DFT results

r²SCAN+U+rVV10 run on tetragonal TlCa7W8O32 (P-4, No. 81) finished: maximum on-site magnetic moment = 0.26 μB, J_s = 0.00 T, energy by which FM order is favored over the best competing order = -8 meV per magnetic atom
DFT (r2SCAN) run on rhombohedral Hf4N3 (R3m, No. 160) finished: maximum on-site magnetic moment = 0.10 μB, J_s = 0.09 T, Fermi-level spin polarization magnitude = 69 %
DFT (r2SCAN) run on tetragonal FeNi12Ga2Sb (I4/mmm, No. 139) finished: maximum on-site magnetic moment = 3.27 μB, J_s = 0.50 T, Fermi-level spin polarization magnitude = 50 %, energy by which FM order is favored over the best competing order = 210 meV per magnetic atom
DFT-PBEsol run on tetragonal FeNb2O3 (P4/mmm, No. 123) finished: maximum on-site magnetic moment = 2.47 μB, J_s = 0.00 T, Fermi-level spin polarization magnitude = 0.00 %, energy by which FM order is favored over the best competing order = -69 meV per magnetic atom
r²SCAN+rVV10 run on Pd37Se6 (Amm2) (remark: the magnetic order is undecided) finished: maximum on-site magnetic moment = 0.40 μB, J_s = 0.13 T, Fermi-level spin polarization magnitude = 47 %, energy by which FM order is favored over the best competing order = 0.0 meV per magnetic atom
r²SCAN+rVV10 run on hexagonal TlVCl3 (P6_3/mmc, No. 194) finished: maximum on-site magnetic moment = 2.35 μB, J_s = 0.00 T, energy by which FM order is favored over the best competing order = -172 meV per magnetic atom
r²SCAN+U run on Cs3Mo2O8 (C2/c) (remark: the magnetic order is undecided) finished: maximum on-site magnetic moment = 0.43 μB, J_s = 0.04 T, energy by which FM order is favored over the best competing order = 0.0 meV per magnetic atom
r²SCAN+rVV10 run on tetragonal Ti2Bi (I4/mmm, No. 139) (remark: the magnetic order is undecided) finished: maximum on-site magnetic moment = 1.22 μB, J_s = 0.00 T, Fermi-level spin polarization magnitude = 0.00 %, energy by which FM order is favored over the best competing order = -47 meV per magnetic atom